HSE06 on r2SCAN geometries predicts that an O atom (bonded to 3 In and 1 Zn; 3.61 Å from the defect) at interstitial H (charge +1; as a hydroxyl; nearest metals In at 2.6 Å, Zn at 2.7 Å, In at 2.8 Å, Ga at 3.0 Å and In at 3.1 Å) in amorphous InGaZnO4 of low density (5.53 g/cm³) (remark: such values missed their lab check; a learned potential made the glass) has a ¹⁷O quadrupole coupling constant (C_Q) of 2.94 MHz.